rev-vdW-DF2 gives Mo(N(CH3)2)4* → Mo(CH3NCH2)(N(CH3)2)3* + H* over Mo(321) at 10.8 preadsorbed NH per nm² (periodic surface cell of 1.67 square nanometres) (remark: this method missed its lab check on clean surfaces' barriers; the clean surface was searched harder than the layer; it binds differently on the clean surface) an ETS(covered) − ETS(clean), both relative to the gas phase of 4.00 eV.

rev-vdW-DF2 predicts that Hf(N(CH3)2)Cp(NH) adsorbed on Hf/N-terminated HfN(100) (remark: this method missed its lab check) has a ΔE_form (ref. Hf(s), CH4(g), NH3(g), H2(g)) of 2.83 eV.

DFT-r2SCAN gives an In atom (bonded to 7 O; to 6 O without the defect; 2.63 Å from the defect) at interstitial H (charge -1; as a hydroxyl; nearest metals In at 2.6 Å, In at 2.6 Å, Ga at 2.8 Å, Ga at 2.9 Å and In at 2.9 Å) in non-crystalline In-Ga oxide of metal composition In:Ga = 2:1 (remark: not checked against measurements; a learned potential made the glass; it may ionize in a larger cell; metals trap two of the electrons, and in HSE06 such forms are almost never as stable as charge +1; includes a lasting rearrangement of the glass; without the cell's charged background, about 0.2 eV higher per unit of positive charge; with the core hole its sign may differ) an initial-state In 1s core-level shift (CLS) from the mean In binding energy in the defect-free film of -0.53 eV and an initial-state contribution to the In 1s binding energy shift, referenced to the same atom with no defect present of -0.07 eV.

r2SCAN+rVV10 gives the reaction O-Ga(NMe2)2* + H2O → O-Ga(NMe2)(OH)* + HNMe2 (co-reactant's ligand exchange; following O-H* + Ga(NMe2)3 → O-Ga(NMe2)2* + HNMe2; the grafted Ga is bonded to one O and one OH of the surface) on hydroxylated wurtzite ZnO(0001), with 5.6 bridging OH per nm² (1.08 nm² cell) (remark: the polar slab has an unscreened field) a ΔE_ZPE of the intrinsic activation barrier (adsorbed state → TS) of -0.13 eV, a zero-point vibrational contribution to the energy of the activated complex, relative to the separated reactants of 0.01 eV, a ZPE(adsorbed state before reaction) − ZPE(separated reactants) of 0.13 eV and a ZPE contribution to the overall reaction energy, with reactants and products both at infinite separation of 0.08 eV.